First-principles data

Calculations on the (001) surface of MgO (Fm-3m) (8.4 Å film) with DFT-r2SCAN yield an ionization potential of 5.4 eV. As measured, MgO (Fm-3m) has an ionisation energy of 9.1 eV (UPS).